Calculated properties

Calculations on the reaction Ru(EtCp)(dmpd)* → Ru(CH3C(CH)CHC(CH2)CH3)(EtCp)* + H* on Ru(0001) (dmpd: 2,4-dimethylpentadienyl) with harmonic transition-state theory on RPBE//rev-vdW-DF2 yield a log10 of the site-normalized backward rate constant in s⁻¹ at unit coverages, 300 °C of -12.8 and a log₁₀ of the surface reaction probability per collision from the gas phase at 300 °C of -17.5.
Calculations on the bond-breaking step that turns adsorbed AlH(CH3)2 into adsorbed Al(CH3)2 plus hydrogen adatom on Al/Rh-terminated RhAl(110) with harmonic transition-state theory on r2SCAN+rVV10//rev-vdW-DF2 (remark: the same calculation in rev-vdW-DF2 missed its lab check on barriers) yield a log10 of the site-normalized backward rate constant in s⁻¹ at unit coverages, 300 °C of 13.0 and a log₁₀ of the surface reaction probability per collision from the gas phase at 300 °C of 0.0.
With harmonic transition-state theory on r2SCAN+rVV10//rev-vdW-DF2, we obtain for the elementary step MoO(OH)I2* + * → MoO2I2* + H* on Mo(321) (remark: the same calculation in rev-vdW-DF2 missed its lab check on barriers; the barrier may be far too high, as the path may not begin at the reactant's lowest pose) a log10 of the site-normalized backward rate constant in s⁻¹ at unit coverages, 300 °C of -0.7.
With harmonic transition-state theory on r2SCAN+rVV10//rev-vdW-DF2, we obtain for the elementary step Mo(NH)* → MoN* + H* on β-Mo2N(001) (Mo/N termination) (remark: the same calculation in rev-vdW-DF2 missed its lab check on barriers) a log10 of the site-normalized backward rate constant in s⁻¹ at unit coverages, 300 °C of 2.5.
With harmonic transition-state theory on r2SCAN+rVV10//rev-vdW-DF2, we obtain for the elementary step WBr3* + * → WBr2* + Br* on W(110) (remark: the same calculation in rev-vdW-DF2 missed its lab check on barriers; no saddle, as the path falls straight to the products; a reactant or product has no intact minimum; further bonds break past the saddle) a log10 of the site-normalized backward rate constant in s⁻¹ at unit coverages, 300 °C of 2.1.
With harmonic transition-state theory on optB88-vdW//rev-vdW-DF2, we obtain for the reaction Al(N(CH3)2)(hfac)* → Al(N(CH3)2)* + hfac* on Al-terminated θ-CuAl2(001) (hfac: hexafluoroacetylacetonate) (remark: the same calculation in rev-vdW-DF2 missed its lab check on barriers; the surface itself rearranges; the barrier may be too low, as DFT didn't follow the whole path; the barrier may be far too high, as the path may not begin at the reactant's lowest pose) a log10 of the site-normalized backward rate constant in s⁻¹ at unit coverages, 300 °C of 7.0.
With harmonic transition-state theory on r2SCAN+rVV10//rev-vdW-DF2, we obtain for the reaction Al(MeCp)I2* → Al(MeCp)I* + I* on Al/Sc-terminated Al3Sc(111) (remark: the same calculation in rev-vdW-DF2 missed its lab check on barriers; an adsorbate has partly split) a log10 of the site-normalized backward rate constant in s⁻¹ at unit coverages, 300 °C of 9.9.
Calculations on the dissociation of adsorbed SiI into adsorbed I and Si on the Si-terminated IrSi(011) surface (lattice parameters b < a < c) with harmonic transition-state theory on optB88-vdW//rev-vdW-DF2 (remark: the same calculation in rev-vdW-DF2 missed its lab check on barriers) yield a log10 of the site-normalized backward rate constant in s⁻¹ at unit coverages, 300 °C of 10.8.
With harmonic transition-state theory on r2SCAN+rVV10//rev-vdW-DF2, we obtain for the reaction H2O* + O* → 2 OH* on Rh(111) (remark: the same calculation in rev-vdW-DF2 missed its lab check on barriers; the slab's lower magnetic state isn't used) a log10 of the site-normalized backward rate constant in s⁻¹ at unit coverages, 300 °C of 10.8.
Calculations on the reaction HCHO* → HCO* + H* on Al-terminated Al3Ta(110) with harmonic transition-state theory on RPBE//rev-vdW-DF2 (remark: a lower minimum than the products' lies just after the saddle) yield a log10 of the site-normalized backward rate constant in s⁻¹ at unit coverages, 300 °C of 13.1.
With harmonic transition-state theory on r2SCAN+rVV10//rev-vdW-DF2, we obtain for the elementary step Al(C2H5)(CH3)* → Al(CH3)* + C2H5* on Al-terminated γ-phase TiAl(110) (remark: the same calculation in rev-vdW-DF2 missed its lab check on barriers; no saddle, as the path falls straight to the products; the slab's lower magnetic state isn't used; a reactant or product has no intact minimum) a log10 of the site-normalized backward rate constant in s⁻¹ at unit coverages, 300 °C of 11.2.
With harmonic transition-state theory on optB88-vdW//rev-vdW-DF2, we obtain for SiH3SiH* → SiH3* + SiH* on Si-terminated tetragonal MoSi2(112) (remark: the same calculation in rev-vdW-DF2 missed its lab check on barriers; the surface itself rearranges) a log10 of the site-normalized backward rate constant in s⁻¹ at unit coverages, 300 °C of 4.1.